Q: What does SevenNet-l3i5 (machine-learned potential) give for Al3SbAs2O12 (space group No. 5)?
A: The formation energy is -1.9 eV atom⁻¹.

Q: What does DFT (PBEsol) give for an isolated sheet of FeSe (remark: doubtful)?
A: The frequency of the lowest Γ-point optical mode (negative values denote imaginary frequencies) is 149.3 cm⁻¹.